Calculated properties

DFT-r2SCAN run on a-InZnO (In:Zn = 5:1), O atom (bonded to 3 In and 1 Zn; 2.70 Å from the defect) at an O vacancy with one H 2.8 Å away (charge -1; as H on metal; the missing O was bonded to 3 In; the metals nearest to the vacant site are In at 1.5 Å, In at 1.9 Å, In at 2.3 Å, In at 2.8 Å and In at 3.4 Å) (remark: such values missed their lab check; a learned potential made the glass; metals trap two of the electrons, and in HSE06 such forms are almost never as stable as charge +1) finished: quadrupole coupling C_Q of ¹⁷O = -1.88 MHz, field-gradient asymmetry η = 0.16
DFT-HSE06 run on alpha-quartz silicon dioxide, B_Si-Mg_Si, minimum-energy configuration at every charge state (remark: the supercell may bias an open shell's anisotropy; not checked against measurements) finished: transition level above the valence band top at a hydrostatic volume change of -1.5% (0/-1) = 3.195 eV, transition level above the valence band top at a hydrostatic volume change of +1.5% (0/-1) = 3.077 eV, transition level above the valence band top at -2% biaxial strain in the (001) plane (0/-1) = 3.263 eV, transition level above the valence band top at +2% biaxial strain in the (001) plane (0/-1) = 2.987 eV, transition level above the valence band top at -1% strain under uniaxial stress along [100] in the most favourable orientation (0/-1) = 3.186 eV, transition level above the valence band top at +1% strain under uniaxial stress along [100] in the most favourable orientation (0/-1) = 3.084 eV
r2SCAN on HSE06 geometries run on HfSiO4 (space group I41/amd), F on O's site next to Ti on Hf's site, charge -1, spin 1, about Cs symmetry, nucleus: F with 1 Si at 1.65 Å and 1 Hf at 2.24 Å, part of the defect, 2.75 Å from the atom with the most spin finished: net spin on the atom (in its Voronoi cell) = 0.035 electrons
DFT-r2SCAN run on a-InGaO (In:Ga = 1:1), O atom (bonded to 1 In and 2 Ga; 2.86 Å from the defect) at an O vacancy (charge +2; the missing O was bonded to 3 In and 1 Ga; nearest metals In at 2.4 Å, In at 2.4 Å, Ga at 2.5 Å, In at 2.6 Å and Ga at 3.1 Å) (remark: not checked against measurements; a learned potential made the glass; includes a lasting rearrangement of the glass; without the cell's charged background, about 0.2 eV higher per unit of positive charge; with the core hole its sign may differ) finished: initial-state O 1s binding-energy shift (relative to its element's mean in the defect-free film) = 0.06 eV, initial-state O 1s binding-energy shift (relative to the same atom without the defect) = 0.34 eV